First-principles data

With r²SCAN-L, we obtain for Ag incorporated on the Ir sublattice (Ag<sub>Ir</sub>) (11-fold site) in rhombohedral intermetallic Mg<sub>2</sub>Ta<sub>2</sub>Ir<sub>3</sub> (R-3m) (site fraction 1/12) (remark: doubtful: it includes the strain energy of another functional's geometry) a substitution energy of 2.7 eV.